{"formula": "MgTiSiO5", "sg": "No. 9", "xc": "r²SCAN", "largest longitudinal e [C/m²]": 9.06, "largest longitudinal d [pC/N]": 78.7, "largest shear d [pC/N]": 76.8, "size of hydrostatic d [pC/N]": 51.1, "largest longitudinal g [mV m/N]": 53.1, "largest thickness coupling k2 [%]": 41.9}
{"formula": "Rb2Sr2(CO3)3", "sg": "No. 199", "xc": "r²SCAN", "largest longitudinal e [C/m²]": 0.04, "size of hydrostatic d [pC/N]": 0.0, "largest thickness coupling k2 [%]": 0.0, "largest shear thickness coupling k2 [%]": 0.1, "largest clamped film e31f [C/m²]": 0.06, "largest harvesting figure [GPa]": 0.05}
{"formula": "K2LiBO3", "sg": "No. 5", "xc": "r²SCAN", "largest longitudinal e [C/m²]": 0.07, "largest longitudinal d [pC/N]": 2.3, "largest shear d [pC/N]": 12.6, "size of hydrostatic d [pC/N]": 1.1, "largest longitudinal g [mV m/N]": 28.7, "largest thickness coupling k2 [%]": 0.1}
{"formula": "InVSbF6", "sg": "No. 143", "xc": "r2SCAN+U+rVV10 and HSE06", "largest longitudinal e [C/m²]": 0.71, "largest longitudinal d [pC/N]": 53.5, "largest shear d [pC/N]": 65.1, "size of hydrostatic d [pC/N]": 49.3, "largest longitudinal g [mV m/N]": 513, "largest thickness coupling k2 [%]": 24.4}
{"formula": "BaAg2SiSeS3", "sg": "No. 1", "xc": "r²SCAN", "largest longitudinal e [C/m²]": 0.20, "largest longitudinal d [pC/N]": 4.7, "largest shear d [pC/N]": 13.1, "size of hydrostatic d [pC/N]": 2.3, "largest longitudinal g [mV m/N]": 43.4, "largest thickness coupling k2 [%]": 0.6}
{"formula": "MnAlSi", "sg": "I4mm", "xc": "r²SCAN", "largest longitudinal e [C/m²]": 2.07, "largest longitudinal d [pC/N]": 8.3, "largest shear d [pC/N]": 8.9, "size of hydrostatic d [pC/N]": 4.0, "largest longitudinal g [mV m/N]": 24.3, "largest thickness coupling k2 [%]": 4.1}
{"formula": "defect chalcopyrite cadmium selenogallate", "xc": "r2SCAN+rVV10 and r2SCAN", "largest longitudinal e [C/m²]": 0.21, "largest longitudinal d [pC/N]": 3.5, "largest shear d [pC/N]": 7.3, "size of hydrostatic d [pC/N]": 0.0, "largest longitudinal g [mV m/N]": 39.3, "largest thickness coupling k2 [%]": 0.6}
{"formula": "ordered Ga0.5Al0.5Te", "sg": "No. 187", "xc": "r2SCAN+rVV10 and r2SCAN", "largest longitudinal e [C/m²]": 0.11, "largest longitudinal d [pC/N]": 1.8, "largest shear d [pC/N]": 3.7, "size of hydrostatic d [pC/N]": 0.0, "largest longitudinal g [mV m/N]": 19.2, "largest thickness coupling k2 [%]": 0.1}
{"formula": "Hg2ZnS3", "sg": "No. 36", "xc": "r²SCAN", "largest longitudinal e [C/m²]": 0.53, "largest longitudinal d [pC/N]": 9.1, "largest shear d [pC/N]": 17.8, "size of hydrostatic d [pC/N]": 1.1, "largest longitudinal g [mV m/N]": 59.1, "largest thickness coupling k2 [%]": 1.8}
{"formula": "Se2O2F2", "sg": "C2", "xc": "r2SCAN+rVV10 and r2SCAN", "largest longitudinal e [C/m²]": 1.67, "largest longitudinal d [pC/N]": 42.5, "largest shear d [pC/N]": 58.6, "size of hydrostatic d [pC/N]": 56.6, "largest longitudinal g [mV m/N]": 258, "largest thickness coupling k2 [%]": 41.1}
{"formula": "NiSc2SnO6", "sg": "No. 146", "xc": "r2SCAN+U and HSE06", "largest longitudinal e [C/m²]": 0.38, "largest longitudinal d [pC/N]": 2.2, "largest shear d [pC/N]": 4.5, "size of hydrostatic d [pC/N]": 1.4, "largest longitudinal g [mV m/N]": 18.3, "largest thickness coupling k2 [%]": 0.4}
{"formula": "huntite-type thulium aluminium borate", "xc": "r²SCAN", "largest longitudinal e [C/m²]": 0.90, "largest longitudinal d [pC/N]": 5.0, "largest shear d [pC/N]": 11.4, "size of hydrostatic d [pC/N]": 0.0, "largest longitudinal g [mV m/N]": 51.8, "largest thickness coupling k2 [%]": 2.1}
{"formula": "CdBeTe2", "sg": "No. 31", "xc": "r2SCAN+rVV10 and r2SCAN", "largest longitudinal e [C/m²]": 0.05, "largest longitudinal d [pC/N]": 0.6, "largest shear d [pC/N]": 2.1, "size of hydrostatic d [pC/N]": 0.8, "largest longitudinal g [mV m/N]": 6.7, "largest thickness coupling k2 [%]": 0.0}
{"formula": "Mg3Te2Se", "sg": "No. 9", "xc": "r2SCAN+rVV10 and r2SCAN", "largest longitudinal e [C/m²]": 0.21, "largest longitudinal d [pC/N]": 5.0, "largest shear d [pC/N]": 8.7, "size of hydrostatic d [pC/N]": 0.1, "largest longitudinal g [mV m/N]": 76.9, "largest thickness coupling k2 [%]": 1.0}
{"formula": "YNb3(PO4)6", "sg": "No. 146", "xc": "r²SCAN", "largest longitudinal e [C/m²]": 0.14, "largest longitudinal d [pC/N]": 1.1, "largest shear d [pC/N]": 2.1, "size of hydrostatic d [pC/N]": 1.8, "largest longitudinal g [mV m/N]": 11.5, "largest thickness coupling k2 [%]": 0.2}
{"formula": "Be2PN3", "sg": "Cmc21", "xc": "r²SCAN", "largest longitudinal e [C/m²]": 0.15, "largest longitudinal d [pC/N]": 0.4, "largest shear d [pC/N]": 1.1, "size of hydrostatic d [pC/N]": 0.1, "largest longitudinal g [mV m/N]": 5.3, "largest thickness coupling k2 [%]": 0.1}